formula	system	functional	remark	log10 of the rate of crossing the barrier in s⁻¹ (from the gas at 1 Torr, per free site, 100 °C)	log10 of the rate of crossing the barrier in s⁻¹ (from the gas at 1 Torr, per free site, 200 °C)	log10 of the rate of crossing the barrier in s⁻¹ (from the gas at 1 Torr, per free site, 300 °C)	log10 of the rate of crossing the barrier in s⁻¹ (from the gas at 1 Torr, per free site, 400 °C)	log10 of the rate constant of crossing the barrier in s⁻¹ (from the adsorbed state, 100 °C)	log10 of the rate constant of crossing the barrier in s⁻¹ (from the adsorbed state, 200 °C)
α-cristobalite SiO2(101) with 4.9 single Si-OH groups per nm²	reaction Fe(CO)5 → Fe(CO)4* + CO (neutral ligand's displacement), surface supercell of 1.63 nm²	transition-state theory on ωB97M-V//r2SCAN+rVV10	not checked against measurements	-13.6	-10.4	-8.3	-6.8	-8.2	-3.7